1. amorphous In-Zn mixed oxide with a molar In-to-Zn ratio of 1:3, nearest metal to an H on metal at an O vacancy holding one H (charge -1; with two electrons trapped on metals): HSE06 ΔSCF on r2SCAN geometries (remark: not checked against measurements; a learned potential made the glass; most sites may ionize in a larger cell; some sites aren't minima in HSE06; some sites include a lasting rearrangement of the glass; most sites are probably less stable than at charge +1) 1-standard-deviation spread of the Zn 2p XPS chemical shift over the 23 sites at which that atom is zinc 0.23 eV
2. amorphous In-Zn mixed oxide with a molar In-to-Zn ratio of 1:1, O atom (bonded to 2 In and 2 Zn at 1.98 to 2.27 Å), melt-quench model no. 5, without defects: HSE06 on r2SCAN geometries (remark: such values missed their lab check; a learned potential made the glass) ¹⁷O quadrupole coupling constant (C_Q) -2.26 MHz
3. hydroxylated hexagonal La<sub>2</sub>O<sub>3</sub>(0001) at a coverage of 10.0 OH per nm², band of the O-H stretch of weakly hydrogen-bonded OH bonded to three La (the higher in wavenumber of 2 such; one mode per cell) at the reacting site before the step O-H* + O-HfCl3* → (O)2HfCl2* + HCl (earlier: HfCl4 binds at O-H and loses Cl as HCl), 1.2 nm² supercell: PBEsol (remark: such values missed their lab check in r2SCAN+rVV10; one of several forms of this termination) harmonic wavenumber 3587 cm^-1
4. rhombohedral LaAlO3 (space group R-3c), interstitial H next to interstitial H, charge +2, Ci symmetry, local vibrational mode: the 3rd highest of 5, shared by the defect's H and H: RPBE at r2SCAN's lattice harmonic wavenumber 1134 cm^-1
5. H_i in a-Ga-Zn-O (Ga:Zn = 1:2), simulation cell of 156 atoms, sample ID 1, Fermi level at the conduction band bottom, energies vs. ½H<sub>2</sub>: DD-PBE0 (remark: a learned potential made the glass; not checked against measurements) lowest defect formation energy over all sites, charge state +1 0.05 eV
6. In(C<sub>3</sub>H<sub>4</sub>N<sub>2</sub>)<sub>3</sub>(H<sub>2</sub>O)<sub>3</sub>³⁺ (aq), octahedral, singlet, ligand bound by 3 ring N, protonated at ring N ×3; ligand, in any protonation state: imidazole: ωB97M-V/SMD//B3LYP-D4 with 12 explicit outer waters Σq_IAO(outer H2O) 0.66 e
7. amorphous Ga-Zn mixed oxide with a molar Ga-to-Zn ratio of 1:5, O atom (neighbours Zn at 1.83 Å (which has 4 O), Zn at 1.86 Å (4 O), Zn at 1.91 Å (4 O); 2.74 Å from the defect) at an O vacancy (charge +2; the missing O was bonded to 1 Ga and 2 Zn; nearest metals Ga at 2.4 Å, Zn at 2.7 Å, Zn at 2.7 Å, Zn at 2.7 Å and Zn at 2.8 Å), broadening width 1 eV, energies corrected to reproduce the experimental peak in ZnO: r2SCAN with half a core hole (remark: such values missed their lab check; a learned potential made the glass) rising-edge energy at 0.25 Mb in the O K-edge absorption spectrum 531.59 eV, O K-edge XAS centroid (528–548 eV) 538.97 eV, O K-edge NEXAFS peak position (1st of 3) 536.6 eV, energy of the 2nd of 3 maxima in the oxygen K-edge X-ray absorption spectrum 541.6 eV, oxygen K-edge NEXAFS peak position (3rd peak out of 3) 546.6 eV
8. ruthenium monosilicide (RuSi) (space group Pm-3m, no. 221), vacancy-mediated migration of Ca, Si-substitutional, in a pair with V_Si, rich limits at Δμ<sub>i</sub> = 0 or zero vacancy formation energy, whichever is reached first, without other compounds: RPBE on r2SCAN geometries (remark: the same calculation in r2SCAN missed its lab check; may not be converged with the cell's size; diffusion in real samples may be far faster) activation energy of diffusion with equilibrium vacancies, Ru-rich 2.32 eV, activation energy of diffusion with equilibrium vacancies, Si-rich 2.79 eV
9. clean Pd(111), ordered monolayer of the carboxylic acid C7H6O2 (R-COOH → RCOO* + ½ H2, R = phenyl): optB88-vdW on rev-vdW-DF2 geometries (remark: not checked against measurements; r2SCAN+rVV10's magnetism here may be an artefact; a small difference, which magnifies errors) reaction energy per additional molecule as coverage goes from 3.81 to 4.36 nm⁻² (negative if favourable) -1.0 eV
10. amorphous Ga-Zn oxide (Ga:Zn = 1:1), O atom (neighbours Ga at 1.84 Å (which has 4 O), Zn at 1.98 Å (4 O), Zn at 2.01 Å (3 O); 2.67 Å from the defect) at an O vacancy holding two H (charge 0; as two H on metals; the missing O was bonded to 1 Ga and 2 Zn; nearest metals Ga at 1.8 Å, Zn at 2.0 Å, Zn at 2.1 Å, Zn at 2.8 Å and Zn at 3.7 Å): r2SCAN (remark: such values missed their lab check; a learned potential made the glass) ¹⁷O quadrupole coupling constant (C_Q) 5.42 MHz, quadrupolar asymmetry parameter η<sub>Q</sub> 0.45
11. α-cristobalite SiO2(101) with 4.9 single silanols per nm², reaction Sn-O-H* + SiH3(NiPr2) → Sn-O-SiH3* + HNiPr2 (next cycle's ligand exchange; following O-H* + SnCl4 → O-SnCl3* + HCl and then O-SnCl3* + H2O → O-SnCl2(OH)* + HCl and then O-SnCl2(OH)* + H2O → O-SnCl(OH)2* + HCl and then O-SnCl(OH)2* + H2O → O-Sn(OH)3* + HCl; the grafted Sn is bonded to one O and one OH of the surface), 1.63 nm² cell: RPBE//r2SCAN+rVV10 (remark: not checked against measurements; other bonds change too; the starting surface has a lower form) reaction energy with reactants and products at infinite separation -0.91 eV, energy change on going from infinitely separated reactants to surface-bound products, before any desorb -0.47 eV, gaseous product desorption energy -0.44 eV
12. decomposition of adsorbed MoF<sub>5</sub> to adsorbed MoF<sub>4</sub> and adsorbed F on silicon-terminated Mo<sub>3</sub>Si(110) with 8.9 preadsorbed silicon atoms per square nanometer, 1.35 nm² surface supercell: r2SCAN+rVV10//rev-vdW-DF2 (remark: the same calculation in rev-vdW-DF2 missed its lab check on clean surfaces' barriers) barrier height from the adsorbed reactant to the transition state 0.33 eV, transition-state energy referenced to the vapour-phase reactant -2.08 eV, transition-state destabilization relative to the clean surface, both energies referenced to the gas (positive = less stable) 0.81 eV
13. polar orthorhombic (Pca21) HfO2 with Ca on 3.12% of the cation sites and Mo on 3.12% of the cation sites, stress-free, one quasi-random Hf30CaMoO64 cell, uniform polarization reversal through the tetragonal structure: PBEsol (remark: not checked against measurements) polarization switching barrier 57.9 meV per formula unit, energy offset of the reversed-polarization state from the starting state, without dopant migration -3.5 meV per formula unit, half the switched polarization along c 53.7 μC cm⁻²
14. clean Ag(111), Cl atom (in Cl3Ti; bonded to Ti; one of 3 alike) of the adsorbed product of the step TiCl4 → TiCl3* + Cl*, surface concentration Γ = 0.87 nm⁻²: r2SCAN on r2SCAN+rVV10 geometries (remark: the product may have lower forms) Cl Bader charge (ground state) -0.56 e, Bader charge on Cl in the core-hole state, including the charge of the hole 0.00 e, change in adsorbate Bader electron population from the ground state to the core-hole state (overestimates electron transfer) 0.68, spread of the Cl 2p3/2 initial-state shifts across like atoms (highest minus lowest) 0.27 eV
15. the reaction CH2C(CH)N* → CH2CCH* + N* on Al/Cu-terminated θ-CuAl2(101): r2SCAN+rVV10//rev-vdW-DF2 (remark: not checked against measurements; the surface itself rearranges) reaction energy for separately adsorbed reactants and products -0.01 eV
16. gas-phase dissociative electron attachment e⁻ + LaCl2(NEt2) → LaCl(NEt2)⁻ (rearranged) + Cl: CCSD(T)//ωB97X-D3(BJ) (remark: not checked against measurements) thermodynamic energy threshold E<sub>thr</sub> at 0 K 4.25 eV
17. indium gallium zinc oxide (ZnInGaO<sub>4</sub>) (space group R3m, no. 160), interstitial As, ordered model, q = +3, n<sub>def</sub> = 1×10²⁰ cm⁻³, without phonon-carrier scattering: PBEsol (partly with r2SCAN force constants) + T-matrix and Boltzmann transport (remark: the same calculation in r2SCAN missed its lab check on dopants that give free carriers; the defect's scattering is probably a little low; the real, disordered material conducts heat much less well; rough, as an atom is too loosely held to be harmonic) mean phonon relaxation rate due to defect scattering at 0.5 THz 0.83 ns⁻¹, mean phonon relaxation rate due to defect scattering at 1 THz 11 ns⁻¹, mean phonon relaxation rate due to defect scattering at 1.5 THz 74 ns⁻¹, mean phonon relaxation rate due to defect scattering at 2 THz 100 ns⁻¹, mean phonon relaxation rate due to defect scattering at 3 THz 150 ns⁻¹, mean phonon relaxation rate due to defect scattering at 4 THz 140 ns⁻¹
18. β-silicon nitride (space group P6<sub>3</sub>/m, no. 176), Hf substituting for Si complexed with interstitial O, M<sub>tot</sub> = 1 μ_B at q = -1, M<sub>tot</sub> = 0 μ_B at q = -2, metastable state at q = -1: HISS (remark: one charge is never the lowest (negative U); such values missed their lab check) emission linewidth at 0 K for electron capture by the -1 charge state 0.66 eV, emission FWHM at 0 K for hole capture in charge state -2 0.64 eV
19. a-SiOₓ (x = 1.75, Si<sub>40</sub>O<sub>70</sub> model), reaction Si-Si + NH3 → Si-NH2 + H-Si of one molecule with one Si-Si bond, single reaction site chosen for low E<sub>TS</sub>, 2.37 Å bond, first shell of attacked Si: 3 O and 1 Si, of leaving Si: 3 O and 1 Si, θ at the leaving atom = 107°, 110° and 112° relative to the bond: r2SCAN+rVV10 (remark: not checked against measurements; the glass is a bond-switching model) relative energy ΔE of the reactant complex (free gas + empty glass = 0) -0.69 eV
20. BaSnO3 (space group Pm-3m), cleavage on the (100) plane, cubic perovskite structure, cut between atomic planes 2.07 Å apart, with Ba and O outermost on one side and Sn and O on the other: r2SCAN (remark: on a k-mesh that may miss the band edges) calculated band gap at a rigid opening of 0.15 Å 1.37 eV, calculated band gap at a rigid opening of 0.3 Å 1.20 eV, calculated band gap at a rigid opening of 0.41 Å 1.07 eV, calculated band gap at a rigid opening of 0.45 Å 1.01 eV, calculated band gap at a rigid opening of 0.6 Å 0.80 eV, calculated band gap at a rigid opening of 0.8 Å 0.52 eV
21. magnesium oxide (MgO), B substituting for Mg complexed with interstitial H, charge +1, spin 1/2, about Cs symmetry, nucleus: Mg with 6 O at 2.03 to 2.12 Å and 1 B at 2.52 Å, 2.52 Å from the atom with the most spin, mean of 2 alike: DD-PBE0 on HSE06 geometries (remark: this charge is never the stable one) ²⁵Mg NQCC -0.81 MHz, spin density integrated over the atom's Voronoi cell 0.003 electrons
22. the reaction RhF6* → RhF5* + F* on Rh(111) precovered with 9.9 H per nm², 1.01 nm² cell: r2SCAN+rVV10//rev-vdW-DF2 (remark: the same calculation in rev-vdW-DF2 missed its lab check on clean surfaces' barriers; the energy of spin polarization is rev-vdW-DF2's; any barrier to entering the layer is left out; the slab's lower magnetic state isn't used) transition-state energy referenced to the vapour-phase reactant -3.89 eV
23. bilayer of a-HfO<sub>2</sub> on top of a-In<sub>3</sub>GaZn<sub>2</sub>O<sub>8</sub>, Zn atom (bonded to 4 O at 1.96 to 2.08 Å; 2.0 Å from the defect's centre; 0.1 Å into the amorphous In3GaZn2O8 from the interface) at an O vacancy (charge +2; 0.4 Å into the amorphous HfO2 from the interface) in a stack: PBEsol ΔSCF on HSE06 geometries (remark: atoms' shifts narrowly missed their lab check; one small model of the interface; includes a wider rearrangement of the stack; atoms move off their sites) core-level shift (CLS) of Zn 2p from its mean binding energy inside the pristine (defect-free) amorphous In<sub>3</sub>GaZn<sub>2</sub>O<sub>8</sub> 0.62 eV, initial-state contribution to the Zn 2p core-level shift relative to the mean line position inside defect-free amorphous In<sub>3</sub>GaZn<sub>2</sub>O<sub>8</sub> 0.78 eV, core-hole relaxation contribution to the Zn 2p chemical shift vs. the defect-free a-In<sub>3</sub>GaZn<sub>2</sub>O<sub>8</sub> interior average -0.16 eV
24. gas-phase ion-pair formation e⁻ + Ge(NMe2)4 → Ge(NMe2)3⁻ + NMe2⁺ (rearranged) + e⁻: ωB97M-V//ωB97X-D3(BJ) (remark: not checked against measurements) thermodynamic energy threshold E<sub>thr</sub> at 0 K 7.02 eV